{"formula": "unsupported 6-cation-layer ZrO2 (-111) slab cleaved from the monoclinic P21/c phase", "case": "2×1 cell, bare, doped with 1 Si for Zr per 89 Å² cell, dopants in the second cation layer", "xc": "LDA on r2SCAN+rVV10 geometries", "remark": "the same calculation in r2SCAN+rVV10 missed its lab check", "segregation energy from the film's middle (negative if favorable) [eV per Si]": -0.216}